Calculated properties

CdRh2O4 (Fd-3m) by HSEsol → ΔEf -1.09 eV/atom
Ga₂Y (P6/mmm, no. 191) by DFT (r2SCAN) → ρph(300 K) along the best-conducting direction (r2SCAN, SOC-corrected where applicable) 23.11 μΩ-cm
ilmenite-type TiZnO₃, (0001) slab by DFT (r2SCAN) → valence band maximum below the vacuum level 6.59 eV
Al2AsP (P-4m2) by DFT (r2SCAN) → rigidity modulus 48 GPa, E-modulus 121 GPa
CdAg₂SiSe₄ (Pmn2₁, no. 31), v_Ag defect by the study of a defect (r²SCAN, against HSE06's band edges) → defect formation energy for a midgap Fermi level, minimized over the allowed atomic chemical potentials 0.00 eV
Ta₂CuO₆ (P4₂/mnm, no. 136) by r²SCAN+U → magnetization M 0.00 Bohr magnetons per atom
GaCd₂CuSe₂S₂ (Cm, no. 8) by r²SCAN+rVV10 → cell volume per atom 23.0 A^3/atom
Ti₆BaO₁₃ (P1̄, no. 2), gap: HSE06, wavelength: 589, thickness: 500 by r²SCAN with independent particles and HSE06's gap, where absorption reaches 1 per μm (remark: by direct transitions alone, 0.12 eV above the indirect gap) → E(α = 1 μm⁻¹) 4.47 eV
InSc₂Te (P6₃/mmc, no. 194) by DFT (r2SCAN) → D_calc 5.40 g/cm^3, energy relative to competing phases 145 meV atom⁻¹, cohesive energy per atom 3.99 eV/atom, density of states at the Fermi energy 0.67 per eV per atom
MgNiP4O12 (C2/c) by Boltzmann equation in r²SCAN+U (remark: without scattering by spins) → r2SCAN+U Boltzmann-transport phonon thermal conductivity anisotropy factor (highest/lowest direction) at T = 300 K 1.24, lattice thermal conductivity along the least conductive direction at 300 K (BTE, r2SCAN+U) 2.33 W/m·K, r2SCAN+U direction-averaged lattice thermal conductivity κL at 300 K 2.57 W/m·K
GaCu₃S₄ (I4̄2m, no. 121) by DFT (r2SCAN) → cell volume per atom 17.9 A^3/atom
TlSbO3 (R-3) by a model fitted to full electron-phonon transport (PBEsol, on bands fitted to HSE06's) → maximum p-type power factor (direction-averaged, from a model fitted to full matrix elements) 2.8 μW/(cm K²)
Ga₄AsP₃ (P4̄3m, no. 215) by DFT (r2SCAN) → ε_elec from r2SCAN 9.82
Zr5CuBi3 (P63/mcm), (0001) surface by r²SCAN+rVV10 → surface energy 1.53 J/m^2
TaZr₂C₃ (C2/m, no. 12) by phonons alone in r²SCAN, at 300 K → mean free path of conduction electrons at 300 K with the r2SCAN meta-GGA 7.7 nm
MoMgYLiO₆ (P2₁, no. 4) by DFT (r2SCAN) → ε_inf 4.28, wavenumber of the lowest optical phonon at the Γ point 115 cm⁻¹, highest phonon frequency at Γ with the non-analytical term correction 881 cm⁻¹